First-principles data

According to transition-state theory on r²SCAN+rVV10, the reaction Hf(MeCp)2Me2 → Hf(MeCp)Me2* + MeCp* (Hf(MeCp)2Me2 = dimethylbis(methylcyclopentadienyl)hafnium) on bare Co(0001) slab (1.47 nm² cell, gas at 10 Pa) (remark: this method missed its lab check on sticking probabilities; from a constrained structure, not a true saddle; with estimated vibrations) has a log10 of the first-order pre-exponential factor for reaction of the adsorbed species in s⁻¹ at 250 °C of 13.3 and a log10 of the forward rate constant from the adsorbed state (s⁻¹) at 250 °C of 1.4.
According to transition-state theory on r²SCAN+rVV10, the reaction Mo(MeCp)(CO)2(NO) → Mo(MeCp)(CO)(NO)* + CO (Mo(MeCp)(CO)2(NO) = dicarbonyl(methylcyclopentadienyl)(nitrosyl)molybdenum) at a full inhibitor layer of bis(dimethylamino)dimethylsilane (bound by SiMe2(NMe2)2 + H* → SiC4H12N* + C2H7N; 2.1 per nm²), less one molecule per cell, on a-SiO<sub>2</sub> with a surface OH coverage of 4.1 per nm² (1.45 nm² cell, gas at 10 Pa) (remark: not checked against measurements; one patch of a glass that a learned potential made; the reference layer relaxed to a lower form; the slab has a lower form; with estimated vibrations) has a log10 of the first-order pre-exponential factor for reaction of the adsorbed species in s⁻¹ at 250 °C of 12.0 and a log10 of the forward rate constant from the adsorbed state (s⁻¹) at 250 °C of -7.7.
According to transition-state theory on r²SCAN+rVV10, the reaction Si-H* + Ru(tmm)(CO)3 → Si-Ru(CO)3(tmm·H)* (Ru(tmm)(CO)3 = tricarbonyl(trimethylenemethane)ruthenium) at a full inhibitor layer of (dimethylamino)trimethylsilane (bound by SiMe3(NMe2) + H* → SiC3H9* + C2H7N; 3.4 per nm²), less one molecule per cell, on silicon (100)-(2×1) surface in which every dimer carries one OH group and one hydrogen atom (OH always on the same side of the row) (1.18 nm² cell, gas at 10 Pa) (remark: not checked against measurements; with estimated vibrations) has a log10 of the first-order pre-exponential factor for reaction of the adsorbed species in s⁻¹ at 250 °C of 12.4 and a log10 of the forward rate constant from the adsorbed state (s⁻¹) at 250 °C of -15.5.
According to transition-state theory on r²SCAN+rVV10, the reaction Ru(tmm)(CO)3 → Ru(tmm)(CO)3* (between the inhibitors; Ru(tmm)(CO)3 = tricarbonyl(trimethylenemethane)ruthenium) at a full inhibitor layer of FC6H4NH2 (bound by FC6H4NH2 → C6H5NF* + ½ H2; 2.5 per nm²), less one molecule per cell, on bare Ru(0001) slab (1.57 nm² cell, gas at 10 Pa) (remark: not checked against measurements; from a constrained structure, not a true saddle; the top may be a constrained point on the way into the layer; with estimated vibrations) has a log10 of the first-order pre-exponential factor for reaction of the adsorbed species in s⁻¹ at 250 °C of 12.7 and a log10 of the forward rate constant from the adsorbed state (s⁻¹) at 250 °C of 7.8.
According to transition-state theory on r²SCAN+rVV10, the reaction [C3H7O]* + Mo(CO)6 → [C3H7O]Mo(CO)5* + CO at a full inhibitor layer of isopropanol (bound by iPrOH → C3H7O* + ½ H2; 5.0 per nm²) on clean (100) surface of TiN (1.78 nm² cell, gas at 10 Pa) (remark: not checked against measurements; from a constrained structure, not a true saddle; its electronic state is in doubt; with estimated vibrations) has a log10 of the first-order pre-exponential factor for reaction of the adsorbed species in s⁻¹ at 250 °C of 10.6.
At the transition-state theory on r²SCAN+rVV10 level, the reaction WF6 → WF5* + F* at a full inhibitor layer of acetylacetone (enol) (bound by Hacac → C5H7O2* + ½ H2; 2.7 per nm²) on bare W(110) (1.48 nm² cell, gas at 10 Pa) (remark: not checked against measurements; the adsorbed precursor is ionized, so this holds only at about one per cell; the inhibitors move aside, over an unknown barrier; the top may be a constrained point on the way into the layer; with estimated vibrations) shows a log10 of the first-order pre-exponential factor for reaction of the adsorbed species in s⁻¹ at 400 °C of 11.0 and a log10 of the forward rate constant from the adsorbed state (s⁻¹) at 400 °C of 2.6.
According to transition-state theory on r²SCAN+rVV10, the reaction Cl* + Hf(MeCp)2Me(OMe) → OMe* + Hf(MeCp)2MeCl (Hf(MeCp)2Me(OMe) = methoxo(methyl)bis(methylcyclopentadienyl)hafnium) on chlorinated monoclinic HfO<sub>2</sub>(-111) surface with 2.3 terminal and 6.9 bridging Cl atoms per nm² (1.31 nm² cell, gas at 10 Pa) (remark: this method missed its lab check on sticking probabilities; includes the strain of a crowded layer; with estimated vibrations) has a log10 of the first-order pre-exponential factor for reaction of the adsorbed species in s⁻¹ at 250 °C of 10.7 and a log10 of the forward rate constant from the adsorbed state (s⁻¹) at 250 °C of -8.2.
According to transition-state theory on r²SCAN+rVV10, the reaction MoCl5 → MoCl5* (between the inhibitors) at a full inhibitor layer of (dimethylamino)trimethylsilane (bound by SiMe3(NMe2) → SiC5H14N* + ½ H2; 1.9 per nm²) on bare Ir(111) slab (1.59 nm² cell, gas at 10 Pa) (remark: not checked against measurements; from a constrained structure, not a true saddle; the adsorbed precursor is ionized, so this holds only at about one per cell; the inhibitors move aside, over an unknown barrier; the top may be a constrained point on the way into the layer; the top may be too high; with estimated vibrations) has a log10 of the first-order pre-exponential factor for reaction of the adsorbed species in s⁻¹ at 400 °C of 11.4 and a log10 of the gross forward rate per site in s⁻¹ at 400 °C, not corrected for the reverse reaction of 4.1.
According to transition-state theory on r²SCAN+rVV10, the reaction AlHMe2 → AlHMe* + Me* (AlHMe2 = hydridodimethylaluminium) at a full inhibitor layer of aniline (bound by aniline → C6H6N* + ½ H2; 5.4 per nm²) on bare Cu(111) slab (1.48 nm² cell, gas at 10 Pa) (remark: not checked against measurements; an inhibitor lifts off the surface, over an unknown barrier; from a constrained structure, not a true saddle; includes a rearrangement of the surface; other bonds change too; the inhibitors move aside, over an unknown barrier; the top may be a constrained point on the way into the layer; with estimated vibrations) has a log10 of the first-order pre-exponential factor for reaction of the adsorbed species in s⁻¹ at 250 °C of 13.0 and a log10 of the forward rate constant from the adsorbed state (s⁻¹) at 250 °C of 5.0.
According to transition-state theory on r²SCAN+rVV10, the reaction O-H* + WOCl4 → O-WOCl3* + HCl at a full inhibitor layer of aniline (bound by aniline + OH* → C6H6N* + H2O; 4.5 per nm²) on a-Al<sub>2</sub>O<sub>3</sub> with a surface OH coverage of 7.2 per nm² (1.11 nm² cell, gas at 10 Pa) (remark: not checked against measurements; from a constrained structure, not a true saddle; its electronic state is in doubt; one patch of a glass that a learned potential made; the slab has a lower form; with estimated vibrations) has a log10 of the first-order pre-exponential factor for reaction of the adsorbed species in s⁻¹ at 400 °C of 12.3 and a log10 of the forward rate constant from the adsorbed state (s⁻¹) at 400 °C of -17.2.
According to transition-state theory on r²SCAN+rVV10, the reaction Ge-H* + MoO2Cl2 → Ge-MoO2Cl* + HCl on hydrogen-passivated Si<sub>0.5</sub>Ge<sub>0.5</sub>(100)-(2×1) surface with a single H on every dimer atom (1.22 nm² cell, gas at 10 Pa) (remark: this method missed its lab check on sticking probabilities; one random arrangement of the alloy; with estimated vibrations) has a log10 of the first-order pre-exponential factor for reaction of the adsorbed species in s⁻¹ at 250 °C of 12.8 and a log10 of the forward rate constant from the adsorbed state (s⁻¹) at 250 °C of 2.4.
According to transition-state theory on r²SCAN+rVV10, the reaction [C2H3O2]* + Hf(NMe2)4 → NMe2* + [C2H3O2]Hf(NMe2)3* (Hf(NMe2)4 = tetrakis(dimethylamido)hafnium) at a full inhibitor layer of acetic acid (bound by AcOH + OH* → C2H3O2* + H2O; 4.1 per nm²), less one molecule per cell, on amorphous MoO3 with 4.1 OH per nm² (a model of molybdenum's native oxide) (1.46 nm² cell, gas at 10 Pa) (remark: not checked against measurements; from a constrained structure, not a true saddle; its electronic state is in doubt; one patch of a glass that a learned potential made; the reference layer relaxed to a lower form; with estimated vibrations) has a log10 of the first-order pre-exponential factor for reaction of the adsorbed species in s⁻¹ at 250 °C of 13.1.
According to transition-state theory on r²SCAN+rVV10, the reaction [C5H14NSi]* + InCp → C5H5* + [C5H14NSi]In* (InCp = (cyclopentadienyl)indium) at a full inhibitor layer of (dimethylamino)trimethylsilane (bound by SiMe3(NMe2) → SiC5H14N* + ½ H2; 2.0 per nm²) on bare Mo(110) slab (1.54 nm² cell, gas at 10 Pa) (remark: not checked against measurements; from a constrained structure, not a true saddle; with estimated vibrations) has a log10 of the first-order pre-exponential factor for reaction of the adsorbed species in s⁻¹ at 250 °C of 11.7 and a log10 of the forward rate constant from the adsorbed state (s⁻¹) at 250 °C of 5.0.
At the transition-state theory on r²SCAN+rVV10 level, the reaction Mo(CO)6 → MoC6O6(NH2)* (in which the surface's Si-N bond parts, with what it took from the surface in brackets) at a full inhibitor layer of octylphosphonic acid (bound by OctPO3H2 + NH2* → PC8H18O3* + NH3; 4.3 per nm²), less one molecule per cell, on a-Si<sub>3</sub>N<sub>4</sub> slab terminated by NH<sub>2</sub> (4.3 nm⁻²) and NH (4.3 nm⁻²) (1.16 nm² cell, gas at 10 Pa) (remark: not checked against measurements; from a constrained structure, not a true saddle; its edge-sharing tetrahedra may be unusually reactive; one patch of a glass that a learned potential made; the reference layer relaxed to a lower form; the slab has a lower form; with estimated vibrations) shows a log10 of the first-order pre-exponential factor for reaction of the adsorbed species in s⁻¹ at 250 °C of 12.2 and a log10 of the forward rate constant from the adsorbed state (s⁻¹) at 250 °C of -29.6.
At the transition-state theory on r²SCAN+rVV10 level, the reaction MoCp2H2 → MoH(C5H5)2* + H* (MoCp2H2 = bis(cyclopentadienyl)dihydridomolybdenum) on a-Ta<sub>2</sub>O<sub>5</sub> with a surface OH coverage of 4.7 per nm² (1.27 nm² cell, gas at 10 Pa) (remark: this method missed its lab check on sticking probabilities; one patch of a glass that a learned potential made; the slab has a lower form; with estimated vibrations) shows a log10 of the first-order pre-exponential factor for reaction of the adsorbed species in s⁻¹ at 250 °C of 12.9 and a log10 of the forward rate constant from the adsorbed state (s⁻¹) at 250 °C of -3.5.
At the transition-state theory on r²SCAN+rVV10 level, the reaction O-H* + Si(nPr)(OMe)3 → O-Si(nPr)(OMe)2* + MeOH (Si(nPr)(OMe)3 = trimethoxy(propyl)silane) on wurtzite CoO(0001) with 5.7 bridging OH per nm² (a model of cobalt's native oxide) (1.40 nm² cell, gas at 10 Pa) (remark: this method missed its lab check on sticking probabilities; a higher saddle may lie on the way; includes a rearrangement of the surface) shows a log10 of the first-order pre-exponential factor for reaction of the adsorbed species in s⁻¹ at 250 °C of 13.1.